Calculated properties

Task: estimate the TASK result for a Se vacancy decorated with F near the amorphous HfO₂/monolayer WSe₂ interface (1.6 Å from interface 1 in monolayer WSe₂) (remark: one site in one model; shallow levels aren't counted; includes a wider rearrangement of the stack; its depth differs with its charge).
Answer: stable charge with the Fermi level at the CBM of monolayer WSe2 -2 e